| Formula | System | Functional | Minimum H-Hf distance between adsorbate H and surface Hf [Å] | Minimum Si-O distance between adsorbate Si and surface O [Å] | Largest adsorption-induced change in Si-H bond length [Å] |
|---|---|---|---|---|---|
| SiH₃ on hydroxylated monoclinic HfO₂(-111) with 2.3 terminal and 2.3 bridging OH per nm² | coverage 0.76 per nm², intact | r2SCAN+rVV10 | 2.15 | 1.73 | 0.086 |